Simulation summary

## non-crystalline In-Zn oxide of metal composition In:Zn = 1:5, Zn atom (bonded to 4 O; 2.49 Å from the defect) at interstitial H (charge -1; as a hydroxyl; nearest metals Zn at 2.4 Å, Zn at 2.5 Å, Zn at 2.7 Å, Zn at 2.8 Å and Zn at 2.8 Å)
LAK on r2SCAN geometries results
remark: such values missed their lab check; a learned potential made the glass; it may ionize in a larger cell; metals trap two of the electrons, and in HSE06 such forms are almost never as stable as charge +1
quadrupole coupling C_Q of ⁶⁷Zn: -15.4 MHz

## non-crystalline In-Zn oxide of metal composition In:Zn = 2:1, Zn atom (bonded to 4 O at 1.94 to 2.03 Å), quenched structure 4, no defects
HSE06 on r2SCAN geometries results
remark: such values missed their lab check; a learned potential made the glass
quadrupole coupling C_Q of ⁶⁷Zn: 11.3 MHz

## amorphous In-Zn oxide (In:Zn = 1:3), Zn atom (bonded to 3 O and 1 H; to 4 O without the defect; 1.68 Å from the defect) at an O vacancy holding one H (charge -1; as H on metal; the missing O was bonded to 1 In and 3 Zn; nearest metals In at 1.7 Å, Zn at 1.9 Å, Zn at 2.0 Å, Zn at 2.2 Å and Zn at 3.1 Å)
DFT (r2SCAN) results
remark: such values missed their lab check; a learned potential made the glass; it may ionize in a larger cell; metals trap two of the electrons, and in HSE06 such forms are almost never as stable as charge +1
quadrupole coupling C_Q of ⁶⁷Zn: -18.9 MHz
field-gradient asymmetry η: 0.81

## non-crystalline Ga-Zn oxide of metal composition Ga:Zn = 1:5, Zn atom (bonded to 4 O; to 5 O without the defect; 2.36 Å from the defect) at an O vacancy (charge 0; the missing O was bonded to 4 Zn; nearest metals Zn at 1.5 Å, Zn at 1.7 Å, Zn at 2.4 Å, Zn at 2.9 Å and Zn at 3.0 Å)
LAK on r2SCAN geometries results
remark: such values missed their lab check; a learned potential made the glass; includes a lasting rearrangement of the glass
quadrupole coupling C_Q of ⁶⁷Zn: -23.2 MHz

## non-crystalline In-Zn oxide of metal composition In:Zn = 1:2, Zn atom (bonded to 4 O; 2.33 Å from the defect) at an O vacancy with one H 2.6 Å away (charge -1; as H on metal; the missing O was bonded to 2 In and 1 Zn; the metals nearest to the vacant site are Zn at 1.7 Å, In at 1.7 Å, In at 1.9 Å, In at 3.2 Å and Zn at 3.7 Å)
LAK on r2SCAN geometries results
remark: such values missed their lab check; a learned potential made the glass; metals trap two of the electrons, and in HSE06 such forms are almost never as stable as charge +1
quadrupole coupling C_Q of ⁶⁷Zn: -16.2 MHz

## amorphous In-Ga-Zn oxide (In:Ga:Zn = 2:1:3), Zn atom (bonded to 4 O; 2.93 Å from the defect) at an O vacancy holding one H (charge +1; as H on metal; the missing O was bonded to 1 Ga and 2 Zn; nearest metals Ga at 1.8 Å, Zn at 1.9 Å, Zn at 2.1 Å, Zn at 2.9 Å and Ga at 3.3 Å)
DFT (r2SCAN) results
remark: such values missed their lab check; a learned potential made the glass
quadrupole coupling C_Q of ⁶⁷Zn: 33.0 MHz
field-gradient asymmetry η: 0.07

## non-crystalline Ga-Zn oxide of metal composition Ga:Zn = 1:2, Zn atom (bonded to 4 O; 2.51 Å from the defect) at interstitial H (charge +1; as a hydroxyl; nearest metals Ga at 2.4 Å, Zn at 2.5 Å, Zn at 2.6 Å, Zn at 2.8 Å and Ga at 2.9 Å)
DFT (r2SCAN) results
remark: such values missed their lab check; a learned potential made the glass; includes a lasting rearrangement of the glass
quadrupole coupling C_Q of ⁶⁷Zn: -24.9 MHz
field-gradient asymmetry η: 0.37

## a-InGaZnO$_4$ (cooling rate 3 K/ps), Zn atom (bonded to 5 O; 3.30 Å from the defect) at interstitial H (charge -1; as a hydroxyl; nearest metals Ga at 2.4 Å, Ga at 2.4 Å, Zn at 2.6 Å, Ga at 3.2 Å and Ga at 3.3 Å)
HSE06 on r2SCAN geometries results
remark: such values missed their lab check; a learned potential made the glass; it may ionize in a larger cell; metals trap two of the electrons, and in HSE06 such forms are almost never as stable as charge +1
quadrupole coupling C_Q of ⁶⁷Zn: 13.7 MHz